| formula | space group | system | method | remark | enthalpy of formation [eV per atom] |
|---|---|---|---|---|---|
| Au4In | Imma, No. 74 | - | r²SCAN+rVV10 | - | -0.09 |
| KAg2TlSe2 | P-3m1 | - | DFT-PBEsol | - | -0.44 |
| CdZn4O5 | I4/mmm | - | vdW-DF-C09 | doubtful: it includes the strain energy of another functional's geometry | -1.61 |
| ScInSeTe2 | R-3m, No. 166 | R-3m chemical order, 0% hetero-pairs | r²SCAN+D3(BJ) | - | -0.99 |
| AgIn3As2Te2 | P-4m2, No. 115 | - | PET-MAD-S 1.6 (machine-learned potential) | - | -0.37 |
| LaScAl4 | Pmma, No. 51 | - | DFT (LDA) | doubtful: it includes the strain energy of another functional's geometry | -0.47 |
| Sc5Sb4Se | I4/m, No. 87 | - | DFT-r2SCAN | - | -1.27 |
| Ta2TiMo9 | Immm, No. 71 | - | r²SCAN+SOC | doubtful: it includes the strain energy of another functional's geometry | -0.14 |
| AgAuAl2O4 | P-6m2, No. 187 | - | MACE-MPA-0 (machine-learned potential) | - | -2.05 |
| MnRu3Al2 | P4/mmm, No. 123 | - | DFT (LDA) | not the ground state; doubtful: it includes the strain energy of another functional's geometry | -0.37 |
| Cs2Na2Mg4Sb3As | I4mm, No. 107 | - | DFT-r2SCAN | - | -0.69 |
| Cs2SnBrCl3I2 | Cm, No. 8 | - | DFT-PBEsol | - | -1.39 |
| SrZrSbAsO8 | Cm, No. 8 | - | DFT-r2SCAN | - | -2.29 |
| Ga2AsPO6 | R3m, No. 160 | - | r²SCAN+rVV10 | doubtful: it includes the strain energy of another functional's geometry | -1.76 |
| Ta2Se5 | Cmmm | - | DFT-PBEsol | - | -0.36 |
| SrHgAs | P-6m2, No. 187 | - | DFT-PBEsol | - | -0.62 |
| WAlO4 | Cmmm, No. 65 | - | DFT (LDA) | doubtful: it includes the strain energy of another functional's geometry | -2.84 |
| Ca2AgAuAs2 | P-6m2, No. 187 | - | DFT-r2SCAN | - | -0.93 |
| Ca3MgZn3 | Imm2 | - | DFT-r2SCAN | - | -0.18 |
| SnIn2Se4 | R-3m | - | PET-OMat-S (machine-learned potential) | doubtful: it includes the strain energy of another functional's geometry | -0.47 |
| Ti2SSe3 | Pmm2, No. 25 | - | PET-OMat-S (machine-learned potential) | doubtful: it includes the strain energy of another functional's geometry | -1.02 |
| InMgTiCl6 | P312, No. 149 | - | vdW-DF-C09 | doubtful: it includes the strain energy of another functional's geometry | -1.80 |
| RhMnSe4 | C2/m, No. 12 | - | r²SCAN+rVV10 | doubtful: it includes the strain energy of another functional's geometry | -0.55 |
| Mg2Cd2S3Se | P4/mmm, No. 123 | - | MACE-MPA-0 (machine-learned potential) | - | -0.90 |